DFT results

formula & space group & case & functional & remark & result \\
\hline
KHg2 & Imma & Na_K defect, substitution level 1/8 & r2SCAN meta-GGA & - & density of states within about 0.4 eV of the Fermi energy 0.442 states/eV per atom \\
yttrium platinum bismuth & R3m & neutral Pt_Y defect, biaxially strained by -1.5% in the (111) plane, supercell of 24 atoms, pure-element chemical potentials & r2SCAN meta-GGA & doubtful: it includes the strain energy of another functional's geometry & E_f 4.67 eV \\
TlGa3Al4 & R-3m & - & DFT (PBEsol) & doubtful & mean nearest-neighbour distance 2.961 Å \\
Si2GeSn(11-20) surface & R3m & d_slab = 8.2 Å, hydrogen termination & revPBE & - & EA 3.25 eV \\